First-principles data

Q: What does TASK give for a germanium dangling bond back-bonded to three germanium atoms near the interface of GeO2 with Ge(001) (z = 1.5 Å into Ge, with z = 0 at interface 2) (remark: one site in one model; shallow levels aren't counted)?
A: The stable charge across the gap of Ge is -1 e.